With DFT-r2SCAN, we obtain for cobalt incorporated on the indium sublattice in Ga1 In1 O4 Zn1 in R3m (ordered model, q = +1, S = 1/2) a Co displacement from the ideal lattice site of 0.01 Å.